Calculated properties

Calculations on the reaction Ni(EtCp)2* → Ni(cyclo[C(CHCH3)CHCHCHCH])(EtCp)* + H* on Ni/Si-terminated NiSi(111) precovered with 3.9 CH3 per nm² (1.54 nm² cell) with harmonic transition-state theory on optB88-vdW//rev-vdW-DF2 (remark: the same calculation in rev-vdW-DF2 missed its lab check on clean surfaces' barriers; may be too fast, as any rise to the separated fragments isn't counted) yield a log₁₀ of the forward rate constant k$_f$ (s⁻¹) at 200 °C of 4.7, a log₁₀ of the forward rate constant k$_f$ (s⁻¹) at 300 °C of 6.2 and a log₁₀ of the forward rate constant k$_f$ (s⁻¹) at 400 °C of 7.3.